Formula; Space group; Functional; G [GPa]; Young's modulus (Y) [GPa]
PdGe2; Pnnm; r²SCAN; 47; 125
Cs2Cd3Te4; Ibam; r²SCAN+rVV10; 10; 26